- SrInAlGe2 (space group P3m1), (11-20) surface, 8.7 Å film: HSE12s CBM depth below vacuum 3.4 eV
- Cu2O(101) surface (space group P4_32_12, tetragonal), 7.0 Å thick film: BEEF-vdW (remark: doubtful: the cells may differ in a second way, such as a distortion that only some of them made, so their differences needn't come from the stated change) CBM depth below vacuum 4.8 eV [observed: Cu2O (cuprite, Pn-3m): electron affinity 3.3 eV (approximate)]
- Ba2CdAsBi(110) surface (space group Cmc2_1, orthorhombic), 18.3 Å thick film: DFT-LDA CBM depth below vacuum 2.0 eV
- MgHgZn2S4 (space group R3m), (11-20) surface, 7.8 Å film: hybrid DFT (HSE06) CBM depth below vacuum 3.6 eV
- Bi5SbSe3Te6 (space group Cm), sheet, 1 layer: SCAN+rVV10 (remark: doubtful) CBM depth below vacuum 4.7 eV
- Ba2SrIn2As4(010) surface (space group C2/m, monoclinic), 6.5 Å thick film: DFT-LDA CBM depth below vacuum 2.9 eV
- SrCa5S6 (space group C2/m), (010) surface, 6.0 Å film: hybrid DFT (HSE06) CBM depth below vacuum 2.3 eV
- BaCuAs (space group P213), (001) surface, 13.2 Å film: AM05 CBM depth below vacuum 1.7 eV
- RbLaS2(11-20) surface (space group R-3m, rhombohedral), 8.5 Å thick film: DFT (r2SCAN) CBM depth below vacuum 1.6 eV
- Ga2BP3(11-20) surface (space group P3m1, trigonal), 7.3 Å thick film: DFT (r2SCAN) CBM depth below vacuum 4.4 eV
- Cd2Mn3O8(110) surface (space group C2/m, monoclinic), 15.1 Å thick film: hybrid DFT (HSE06) (remark: not the ground state) CBM depth below vacuum 4.3 eV
- ordered LaP0.5As0.5(11-20) surface (space group R-3m, rhombohedral), 4.3 Å thick film: vdW-DF-C09 CBM depth below vacuum 2.5 eV
- SrCuSeF(100) surface (space group P4/nmm, tetragonal), 4.0 Å thick film: SOGGA CBM depth below vacuum 2.9 eV
- Sn6S2SeTe3(010) surface (space group C2/m, monoclinic), 12.9 Å thick film: DFT (PBEsol) CBM depth below vacuum 4.0 eV
- CoFCl (space group P2_1/m, monoclinic), two-dimensional (2D) nanosheet, 2 layers thick: DFT (r2SCAN) CBM depth below vacuum 5.1 eV
- Ga5AlP4As2(010) surface (space group Cm, monoclinic), 11.7 Å thick film: r²SCAN+D3(BJ)-ATM CBM depth below vacuum 4.2 eV
- NaIBr3(001) surface (space group P-1, triclinic), 16.1 Å thick film: DFT (r2SCAN) CBM depth below vacuum 4.9 eV
- α-PbO2-type SnO2 (space group Pbcn), (110) surface, 11.0 Å film: DFT-LDA CBM depth below vacuum 6.5 eV [observed: SnO2 (phase not stated): electron affinity 4.3 eV (conduction band minimum relative to vacuum)]
- Pb3Sn2S2Te3 (space group Cm), (010) surface, 8.7 Å film: rev-vdW-DF2 CBM depth below vacuum 4.0 eV
- half-Heusler LiMgN(110) surface, 7.0 Å thick film: DFT (r2SCAN) CBM depth below vacuum 2.4 eV
- monoclinic Y2O3(001) surface (space group C2/m, monoclinic), 22.5 Å thick film: DFT (r2SCAN) CBM depth below vacuum 1.3 eV [observed: Y2O3 (Ia-3): electron affinity 1.84 eV]
- Ga2AlP3 (space group C2), (100) surface, 11.6 Å film: DFT (PBEsol) CBM depth below vacuum 4.4 eV
- In2S3 (space group Cm, monoclinic), two-dimensional (2D) nanosheet, 1L: r²SCAN+D3(BJ) (remark: doubtful) CBM depth below vacuum 5.3 eV
- HgGeS, (11-20)-cut slab, approximately 9 Å thick, with Sn on the outermost Ge sites: DFT (r2SCAN) CBM depth below vacuum 3.9 eV